LaAgIn₂Al [I4̄m2, tetragonal] was studied in PET-OMat-S (machine-learned potential), where its lowest optical phonon at the zone centre (negative if imaginary) equals -29.12 cm⁻¹. Within r2SCAN meta-GGA, Pb₃Zn₂STe₄ [R3m, rhombohedral] (under 3 GPa pressure) is found to have a lattice constant a of 4.223 Å, a lattice constant c of 52.96 Å, a density of 7.885 g/cm³, a mean distance to the nearest neighbour of 2.890 Å, a shortest distance from Zn to its first shell of neighbours of 2.721 Å and a longest distance from Zn to its first shell of neighbours of 3.008 Å. MnFePtNi [Imm2, orthorhombic] was studied in DFT (PBEsol), where its net moment equals 0.0 μB/atom. Within DFT (PBEsol), Ta₄Os [I4/m, tetragonal] is found to have a bulk modulus of 247 GPa. HfZrMoS₆ [P3̄1m, trigonal] was studied in TPSS, where its density of states within about 0.4 eV of the Fermi level equals 0.412 states/eV per atom. HfZr₂NbTe₈ [C2/m, monoclinic] was studied in r2SCAN+rVV10, where its lattice constant a equals 27.96 Å, its lattice constant b equals 3.902 Å, its lattice constant c equals 6.763 Å, its density equals 6.840 g/cm³, its mean distance to the nearest neighbour equals 2.867 Å and its β of the conventional cell equals 104.0 °. Within DFT-LDA, MnCoNi₂ [Pmmm, orthorhombic] (remark: doubtful: it includes the strain energy of another functional's geometry) is found to have an energy of formation of 0.1 eV/atom. AsS [C2/c, monoclinic] (under 1.5 GPa pressure) was studied in TASK, where its hole mass (harmonic mean over directions) equals 0.651 m_e. Within r2SCAN meta-GGA, Al₂Se₃S₂ [Cm, monoclinic] (uniaxial [010] strain of +2%) is found to have a volume of 24 Å³/atom. Within r2SCAN meta-GGA, TiRhCoZn [F-43m] is found to have an energy of formation of -0.5 eV/atom. Cu₄FeAl₅ [P4/mmm, tetragonal] was studied in DFT (PBEsol), where its reflectance at 589 nm equals 69.01 %, its extinction coefficient at 589 nm equals 4.716 and its extinction coefficient at 193 nm equals 2.200. Within MS1, ScSiGe [Cmcm, orthorhombic] (remark: doubtful) is found to have a density of states within about 0.2 eV of the Fermi level of 0.349 states/eV per atom. Within HISS, SrOsF₆ [R3̄, rhombohedral] is found to have a largest spin moment on one atom of 1.270 μB. Within mTASK, Y₃ScBi₄O₁₂ [Pm, monoclinic] is found to have a mean electron mass of 0.98 m_e. Within r2SCAN meta-GGA, MnFeRhGe [F-43m] (-1.6% biaxial strain in the (111) plane) is found to have a mean in-plane stress, positive in tension of -6.578 GPa. Within B3LYP, CuHgAlSe₃ [Cm, monoclinic] is found to have a calculated smallest direct gap of 1.247 eV. La₄Pt₂Pd₂As₃P [C2, monoclinic] was studied in r2SCAN meta-GGA, where its volume equals 22 Å³/atom. Within HSE06 hybrid DFT, TlInZn2Bi2 [Cm] (remark: doubtful: it includes the strain energy of another functional's geometry) is found to have an energy of formation of 0.1 eV/atom. CaIr2Al7 [I4/mmm] was studied in PET-OMat-S (machine-learned potential), where its energy of formation equals -0.5 eV/atom. Ru₃PtAl₄ [R3̄m, rhombohedral] was studied in SCAN (remark: doubtful: it includes the strain energy of another functional's geometry), where its energy of formation equals -1.1 eV/atom. ZnGeSb [P-3m1] was studied in r2SCAN meta-GGA, where its density equals 5.355 g/cm³, its mean distance to the nearest neighbour equals 2.579 Å, its lattice constant a equals 4.395 Å, its lattice constant c equals 9.630 Å and its mean distance from the Zn site to its 4 nearest neighbours equals 2.681 Å. TmTlTe2 [R-3m] was studied in HSEsol (remark: not the ground state), where its calculated band gap equals 0.0 eV. Ga₂Al₃NP₄ [R3m, rhombohedral] was studied in DFT (PBEsol), where its calculated band gap equals 0.3 eV. NiBi2O6 [Pnnm] was studied in DFT (PBEsol), where its reflectance at 589 nm equals 28.51 %, its refractive index at 589 nm equals 2.668, its extinction coefficient at 589 nm equals 1.214, its refractive index at 193 nm equals 1.759 and its extinction coefficient at 193 nm equals 1.115.